compound, case, method, remark, result
β-Si3N4(0001) with 6.0 F and 6.0 NH per nm², "ligand transfer F* + HCl → Cl* + HF, which hands Cl to a top Si atom (originally bonded to 3 N and 1 F), 1.50 nm² cell", ωB97M-V//r2SCAN+rVV10 with a CCSD(T) cluster correction, not checked against measurements, "ΔE_ads before reaction (negative if bound) -0.26 eV; reaction energy from the separated reactants to the separated products 0.64 eV; energy of reaction from the isolated reactants to the adsorbed products, without desorption 0.44 eV; desorption energy (E_des) of the gas-phase product 0.20 eV"
"clean Si(001)-2×1, strained by −3.0% in its plane", "reaction PH3(g) → PH2* + H* (dissociative adsorption) at the two atoms of one dimer (bare Si and bare Si), 2.22 nm² cell", RPBE//r2SCAN+rVV10, not checked against measurements, adsorption energy of the reactant before it reacts (negative values mean binding) -0.68 eV; E_rxn (product vs. separated reactants) -1.65 eV
α-cristobalite SiO2(101) with 4.9 single silanols per nm², "etch step (*O)SiF3 + H2O(g) → *OH + SiF3(OH)(g) (H2O breaking the last Si-O back bond; once the site has reacted with 2 HF), 1.63 nm² cell", rev-vdW-DF2//r2SCAN+rVV10, not checked against measurements, "ΔE_ads before reaction (negative if bound) -0.64 eV; reaction energy from the separated reactants to the separated products 0.12 eV; energy of reaction from the isolated reactants to the adsorbed products, without desorption -0.32 eV; desorption energy (E_des) of the gas-phase product 0.43 eV"
H-terminated Ge(001)-(2×1) except at the reaction site, "reaction SiH4(g) → SiH3* + H* (dissociative adsorption) at the two atoms of one dimer (bare Ge and bare Ge), 2.56 nm² cell", rev-vdW-DF2//r2SCAN+rVV10, not checked against measurements, adsorption energy of the reactant before it reacts (negative values mean binding) -0.29 eV; E_rxn (product vs. separated reactants) -1.30 eV
otherwise H-covered Si(001)-2×1, "reaction H2O(g) → OH* + H* (dissociative adsorption) at the two atoms of one dimer (bare Ge and bare Ge), 2.36 nm² cell", HSE06-D3(BJ)//r2SCAN+rVV10, not checked against measurements, adsorption energy of the reactant before it reacts (negative values mean binding) -0.58 eV; E_rxn (product vs. separated reactants) -1.39 eV